WC run on VTe2, sheet finished: net moment = 0.2 μB per atom
PBE run on SnGe₂SiO₈ in Cmmm, #65 (remark: doubtful: it includes the strain energy of another functional's geometry) finished: energy of formation = -1.7 eV per atom